First-principles data

At the r²SCAN level, MgPd2 (#139) shows a per-atom electron population of the occupied Pd(4d) states of 9.6 and a centroid of the occupied Pd 4d PDOS (EF = 0) of -2.61 eV.